First-principles data

Within r²SCAN, 4H-SiC:V (P63mc, [V] = 1.3×10²¹ cm⁻³, 2.78% of Si sites) (periodic neutral impurity centers of C_1h symmetry, pseudo-cubic site with a first shell of 4 C, pristine r2SCAN lattice vectors, non-SOC calculation) (remark: not checked against measurements; another form is close in energy, and other methods may prefer it) is found to have a calculated mean energy of the lowest majority-spin V d level in the gap (above the valence band edge) of 1.17 eV, a calculated bottom of the lowest majority-spin V d level in the gap (above the valence band edge) of 1.08 eV, a calculated top of the lowest majority-spin V d level in the gap (above the valence band edge) of 1.24 eV, a filling of the lowest majority-spin V d level in the gap of 100 % and a share on V of the lowest majority-spin V d level in the gap of 82 %.